Q: What does GGA-PBEsol give for NiO (Fm-3m) (on the lattice of MnO)?
A: The electronic density of states near the Fermi level (within about 0.2 eV) is 0.626 states/eV per atom, the mean carrier speed at the Fermi energy is 2.541 10⁵ m/s, the spin polarization near the Fermi level is 1.04 % and the largest local magnetic moment (spin contribution) is 1.459 μ_B.
In experiments on unstrained NiO (Fm-3m), the ordered moment is 1.77 μB (for Ni).

Q: What does GGA-PBEsol give for Mn<sub>2</sub>Fe<sub>3</sub> (Fmmm, no. 69) (-2.4% biaxial strain in the (001) plane)?
A: The electronic density of states near the Fermi level (within about 0.2 eV) is 1.245 states/eV per atom, the spin polarization near the Fermi level is 37.00 %, the largest local magnetic moment (spin contribution) is 1.980 μ_B, the energy difference ΔE with respect to the unstrained lattice is 20.37 meV per atom and the mean biaxial stress (tension positive) is -13.64 GPa.

Q: What does GGA-PBE give for Ga5NSb4 (Imm2)?
A: The electronic density of states near the Fermi level (within about 0.2 eV) is 0.097 states/eV per atom.

Task: estimate the MS2 result for AgS (F-43m, no. 216).
Answer: electronic density of states near the Fermi level (within about 0.2 eV) 0.901 states/eV per atom and mean carrier speed at the Fermi energy 4.749 10⁵ m/s

Q: What does r²SCAN give for SiSn (P3m1) (+3% biaxial strain in the (0001) plane, other dimensions held)?
A: The electronic density of states near the Fermi level (within about 0.2 eV) is 0.115 states/eV per atom.

Q: What does GGA-PBEsol give for BaMgPCl (P4/nmm, no. 129)?
A: The electronic density of states near the Fermi level (within about 0.2 eV) is 0.144 states/eV per atom.

Task: estimate the r²SCAN result for TiMo (Cmmm, no. 65).
Answer: electronic density of states near the Fermi level (within about 0.2 eV) 1.116 states/eV per atom and mean carrier speed at the Fermi energy 4.616 10⁵ m/s

Task: estimate the GGA-PBEsol result for cubic NbC.
Answer: electronic density of states near the Fermi level (within about 0.2 eV) 0.360 states/eV per atom and mean carrier speed at the Fermi energy 8.205 10⁵ m/s

Task: estimate the r²SCAN result for hexagonal NbSi<sub>2</sub> (-3.6% biaxial strain in the (0001) plane, other dimensions held).
Answer: electronic density of states near the Fermi level (within about 0.2 eV) 0.390 states/eV per atom, energy difference ΔE with respect to the unstrained lattice 59.42 meV per atom and mean biaxial stress (tension positive) -19.44 GPa

Q: What does AM05 give for CsCl-type LaAg (Pm-3m, no. 221)?
A: The electronic density of states near the Fermi level (within about 0.2 eV) is 1.066 states/eV per atom and the mean carrier speed at the Fermi energy is 4.506 10⁵ m/s.

Task: estimate the LDA (VWN) result for La<sub>2</sub>RuAlO<sub>6</sub> (R-3, no. 148) (-0.5% uniaxial strain along [0001]).
Answer: electronic density of states near the Fermi level (within about 0.2 eV) 0.477 states/eV per atom, spin polarization near the Fermi level -74.41 % and largest local magnetic moment (spin contribution) 0.592 μ_B

Task: estimate the GGA-PBEsol result for RuPt (R-3m) (-0.5% biaxial strain in the (0001) plane).
Answer: electronic density of states near the Fermi level (within about 0.2 eV) 1.393 states/eV per atom, mean carrier speed at the Fermi energy 4.371 10⁵ m/s, energy difference ΔE with respect to the unstrained lattice 1.626 meV per atom and mean biaxial stress (tension positive) -3.295 GPa

Q: What does r²SCAN give for Fe<sub>2</sub>PtNi<sub>5</sub> (P4/mmm, no. 123)?
A: The electronic density of states near the Fermi level (within about 0.2 eV) is 0.595 states/eV per atom, the spin polarization near the Fermi level is -55.34 % and the largest local magnetic moment (spin contribution) is 3.240 μ_B.

Task: estimate the GGA-PBEsol result for Ca<sub>2</sub>SrIrO<sub>6</sub> (Fm-3m, no. 225) (on the lattice of Ba2SrIrO6).
Answer: electronic density of states near the Fermi level (within about 0.2 eV) 0.504 states/eV per atom, spin polarization near the Fermi level 10.92 % and largest local magnetic moment (spin contribution) 1.067 μ_B

Task: estimate the r²SCAN result for LiRuCd2 (Fm-3m) (on the lattice of LiRuIn2) (remark: doubtful).
Answer: electronic density of states near the Fermi level (within about 0.2 eV) 0.550 states/eV per atom

Task: estimate the GGA-PBE result for a free-standing 2D crystal of TaSe<sub>2</sub> (+2% uniaxial strain in its plane, at right angles to a shortest lattice vector, other dimensions held).
Answer: electronic density of states near the Fermi level (within about 0.2 eV) 0.809 states/eV per atom, energy difference ΔE with respect to the unstrained lattice 4.234 meV per atom and σ<sub>2D</sub> (uniaxial, tensile positive) 1.937 N/m

Task: estimate the DFT-LDA result for NiCuAl (P3m1, no. 156).
Answer: electronic density of states near the Fermi level (within about 0.2 eV) 0.450 states/eV per atom

Q: What does SCAN give for ordered W<sub>0.6</sub>Mo<sub>0.4</sub> (Fmmm, no. 69) (-3% biaxial strain in the (001) plane)?
A: The electronic density of states near the Fermi level (within about 0.2 eV) is 0.480 states/eV per atom.

Task: estimate the GGA-PBEsol result for IrRhCu6 (P-6m2) (+0.8% biaxial strain in the (0001) plane).
Answer: electronic density of states near the Fermi level (within about 0.2 eV) 0.904 states/eV per atom and mean biaxial stress (tension positive) 2.856 GPa

Task: estimate the r²SCAN result for LiPdGa2 (Fm-3m).
Answer: electronic density of states near the Fermi level (within about 0.2 eV) 0.213 states/eV per atom and mean carrier speed at the Fermi energy 11.19 10⁵ m/s

Q: What does GGA-PBEsol give for BaPt5 (P6/mmm) (+1% biaxial strain in the (11-20) plane)?
A: The electronic density of states near the Fermi level (within about 0.2 eV) is 0.632 states/eV per atom, the energy difference ΔE with respect to the unstrained lattice is 3.575 meV per atom and the mean biaxial stress (tension positive) is 2.861 GPa.

Task: estimate the rev-vdW-DF2 result for Ge2Si5C (Pmm2) (+3.6% shear strain between [010] and [001]).
Answer: electronic density of states near the Fermi level (within about 0.2 eV) 0.038 states/eV per atom

Q: What does GGA-PBEsol give for RbNdTe2 (R-3m, #166)?
A: The electronic density of states near the Fermi level (within about 0.2 eV) is 1.678 states/eV per atom, the mean carrier speed at the Fermi energy is 0.532 10⁵ m/s, the spin polarization near the Fermi level is 99.73 % and the largest local magnetic moment (spin contribution) is 2.987 μ_B.

Q: What does DFT-LDA give for Sn<sub>2</sub>SiO<sub>2</sub> (I-4m2, no. 119)?
A: The electronic density of states near the Fermi level (within about 0.2 eV) is 0.350 states/eV per atom.